Within r2SCAN, hexagonal FeAl₆Sn₂ (P-62m, #189) is found to have a K0 of 75 GPa. ZrV3C (Pnma) was studied in r2SCAN, where its K0 equals 191 GPa. rhombohedral HgInPSe (R3m, #160) was studied in r2SCAN, where its K0 equals 59 GPa. tetragonal La₂ThH₆ (I4/mmm, #139) was studied in r2SCAN, where its K0 equals 74 GPa.